hydroxylated monoclinic HfO2(-111) surface (2.3 terminal OH/nm², 2.3 bridging OH/nm²), Hf atom (in HfI3; bonded to 3 I, and to 3 O of the surface) of reacted HfI4 (split into HfI3 (on Hf and O) and I (on Hf)), adsorbed at a surface density of 0.76 × 10¹⁴ per cm² | r2SCAN ΔSCF on r2SCAN+rVV10 geometries (remark: its lab check passed, but had no case like this; its calibration, in a metal, may not carry over; other products may be lower; less sure for a transition metal in a compound) | BE(Hf 4f7/2) relative to E_vac of the surface prior to adsorption (single-line experimental calibration) 21.87 eV
hydroxylated α-cristobalite SiO2(101) (single silanols, 4.9 OH/nm²), Hf atom (in C3H11HfO6Ti; bonded to 4 O, and to 2 O of the surface) of the adsorbed product of the step Hf-O-H* + Ti(OMe)4 → Hf-O-Ti(OMe)3* + MeOH (earlier: HfCl4 binds at O-H and loses Cl as HCl, then H2O replaces the grafted group's Cl with OH, releasing HCl (three times)), adsorbed at a surface density of 0.61 × 10¹⁴ per cm² | HSE06 ΔSCF on r2SCAN+rVV10 geometries (remark: its lab check passed, but had no case like this; its calibration, in a metal, may not carry over; the product may have lower forms; less sure for a transition metal in a compound) | BE(Hf 4f7/2) relative to E_vac of the surface prior to adsorption (single-line experimental calibration) 22.49 eV